## Yb3Cu4Si4 (C2/m), neutral Yb-on-Cu antisite, 33-atom cell
DFT (r2SCAN) results
remark: doubtful: the average over energy may be far from the value at the Fermi level itself, and can even change the other way
density of states N(E) averaged over approximately E_F ± 0.4 eV: 3.312 states/eV per atom

## Pd-Ni-Cu-Sn compound PdNiCuSn (I-4m2, tetragonal), Bi-for-Sn substitution, 1-in-8 replacement
r2SCAN+rVV10 results
density of states N(E) averaged over approximately E_F ± 0.4 eV: 0.446 states/eV per atom

## Y-Ag-Zn compound Y5AgZn2 (Fmmm, orthorhombic), neutral antisite Zn on the Ag sublattice, 32-atom simulation cell
DFT (LDA) results
density of states N(E) averaged over approximately E_F ± 0.4 eV: 1.204 states/eV per atom

## La-Ni-Al compound La3NiAl5 (P31m, trigonal), neutral vacant Al site (6-fold site), 27-atom simulation cell
hybrid DFT (HSE06) results
density of states N(E) averaged over approximately E_F ± 0.4 eV: 0.456 states/eV per atom

## Na2FeBr4 (sodium iron bromide) (Cmmm, orthorhombic), Se-for-Br substitution (4-fold site), 1-in-16 replacement
DFT-PBEsol results
density of states N(E) averaged over approximately E_F ± 0.4 eV: 0.330 states/eV per atom
spin polarization near the Fermi level: -82.54 %
M_tot per cell: 17 μB
max. atomic spin moment m_s: 3.646 μB

## niobium(II) sulfide (P3m1, trigonal)
SCAN+rVV10 results
density of states N(E) averaged over approximately E_F ± 0.4 eV: 0.577 states/eV per atom

## Hf4Ti2Al3C3 (hafnium titanium aluminum carbide) (C2/c, monoclinic), neutral vacant Al site (site 2 of 2), 24-atom simulation cell
DFT (r2SCAN) results
density of states N(E) averaged over approximately E_F ± 0.4 eV: 0.441 states/eV per atom

## Zr5Ti2N7 (zirconium titanium nitride) (I4/mmm, tetragonal), Nb-for-Ti substitution, 25% Nb doping
DFT (r2SCAN) results
density of states N(E) averaged over approximately E_F ± 0.4 eV: 0.388 states/eV per atom

## Mg-Ti-In compound Mg4TiIn (Amm2, orthorhombic)
AM05 results
density of states N(E) averaged over approximately E_F ± 0.4 eV: 0.840 states/eV per atom
spin polarization near the Fermi level: 10.17 %
max. atomic spin moment m_s: 0.940 μB

## Ni-Ag-In compound NiAgIn4 (P4/mmm, tetragonal), neutral vacant Ag site, 24-atom simulation cell
HSE03 results
density of states N(E) averaged over approximately E_F ± 0.4 eV: 0.379 states/eV per atom

## ordered InP0.875As0.125 (Pmmm, orthorhombic)
OFR2 results
density of states N(E) averaged over approximately E_F ± 0.4 eV: 0.468 states/eV per atom

## BaNb7O9 (barium niobium oxide) (P4/mmm, tetragonal), C-for-O substitution (site 3 of 4), 11.1% C doping
DFT (r2SCAN) results
density of states N(E) averaged over approximately E_F ± 0.4 eV: 0.289 states/eV per atom

## Fe-Ni-Ga compound FeNiGa2 (P4/mmm, tetragonal), Zn-for-Fe substitution, 1-in-8 replacement
r2SCAN+rVV10 results
density of states N(E) averaged over approximately E_F ± 0.4 eV: 0.473 states/eV per atom
spin polarization near the Fermi level: -23.00 %
M_tot per cell: 14.17 μB
max. atomic spin moment m_s: 2.510 μB

## TaRhSi (tantalum rhodium silicide) (Pnma, orthorhombic), Nb-for-Ta substitution, 1-in-8 replacement
hybrid DFT (HSE06) results
remark: doubtful: the average over energy may be far from the value at the Fermi level itself, and can even change the other way
density of states N(E) averaged over approximately E_F ± 0.4 eV: 0.198 states/eV per atom

## indium monobismuthide (P4/nmm, tetragonal)
BLYP results
density of states N(E) averaged over approximately E_F ± 0.4 eV: 0.319 states/eV per atom

## La7Pt2Te2 (Imm2)
hybrid DFT (HSE06) results
density of states N(E) averaged over approximately E_F ± 0.4 eV: 0.794 states/eV per atom

## ordered Hf0.5Zr0.5Pt8 (C2/m, monoclinic)
optPBE-vdW results
density of states N(E) averaged over approximately E_F ± 0.4 eV: 0.833 states/eV per atom

## Ga4N3P (R3m, rhombohedral)
OFR2 results
density of states N(E) averaged over approximately E_F ± 0.4 eV: 0.055 states/eV per atom

## La2Au3Al4Ge (lanthanum gold aluminum germanide) (P-4m2, tetragonal), neutral vacant Al site (site 2 of 3), 30-atom simulation cell
DFT-PBEsol results
density of states N(E) averaged over approximately E_F ± 0.4 eV: 0.476 states/eV per atom

## ZnLaAsN (P63mc, hexagonal), neutral vacant N site, 32-atom simulation cell
WC results
density of states N(E) averaged over approximately E_F ± 0.4 eV: 0.612 states/eV per atom

## ordered MoVS3.5Se0.5 (P3m1, trigonal)
r2SCAN+rVV10 results
density of states N(E) averaged over approximately E_F ± 0.4 eV: 0.158 states/eV per atom
spin polarization near the Fermi level: -54.40 %
max. atomic spin moment m_s: 0.949 μB

## ordered TiSi0.75Ge0.25 (P2/m, monoclinic), neutral vacant Si site (site 3 of 3), 32-atom simulation cell
DFT (r2SCAN) results
density of states N(E) averaged over approximately E_F ± 0.4 eV: 0.609 states/eV per atom

## Sr2Rh3PtGa4 (P-4m2), neutral Ga vacancy (site 2 of 3), 30-atom cell
r2SCAN+rVV10 results
density of states N(E) averaged over approximately E_F ± 0.4 eV: 0.354 states/eV per atom

## W3B2 (tungsten boride) (P4/mbm, tetragonal), neutral vacant W site (6-fold site), 30-atom simulation cell
r2SCAN+SOC results
density of states N(E) averaged over approximately E_F ± 0.4 eV: 0.392 states/eV per atom

## La6In2C (Fm-3m), neutral In-on-La antisite, 36-atom cell
r2SCAN+SOC results
density of states N(E) averaged over approximately E_F ± 0.4 eV: 0.905 states/eV per atom

## Hf2Mn3Ge (hafnium manganese germanide) (R-3m, rhombohedral), neutral vacant Hf site, 24-atom simulation cell
DFT-PBEsol results
density of states N(E) averaged over approximately E_F ± 0.4 eV: 1.155 states/eV per atom

## Ti5Al2N3 (titanium aluminum nitride) (R-3m, rhombohedral), neutral antisite Al on the Ti sublattice (site 2 of 3), 40-atom simulation cell
hybrid DFT (HSE06) results
density of states N(E) averaged over approximately E_F ± 0.4 eV: 0.348 states/eV per atom

## Pd-In compound Pd3In (Pm-3m, cubic), Cu-for-Pd substitution, 1-in-24 replacement
hybrid DFT (HSE06) results
density of states N(E) averaged over approximately E_F ± 0.4 eV: 0.411 states/eV per atom

## ordered Pb2BiI0.75Br0.25 (R-3m, rhombohedral)
DFT (r2SCAN) results
density of states N(E) averaged over approximately E_F ± 0.4 eV: 0.059 states/eV per atom
ΔH_mix relative to Pb2BiI (R-3m) and Pb2BiBr (R-3m): 3.490 meV atom⁻¹

## TaNb2N3 (tantalum niobium nitride) (P-3m1, trigonal)
r2SCAN+SOC results
density of states N(E) averaged over approximately E_F ± 0.4 eV: 0.184 states/eV per atom

## Ti5Mo3Al4N4 (P3m1), Ga substituting for Al (site 3 of 4), 8.33% Ga
HSE12s results
density of states N(E) averaged over approximately E_F ± 0.4 eV: 0.415 states/eV per atom

## Hf2TiSe6 (hafnium titanium selenide) (C2/m, monoclinic)
rev-vdW-DF2 results
density of states N(E) averaged over approximately E_F ± 0.4 eV: 0.243 states/eV per atom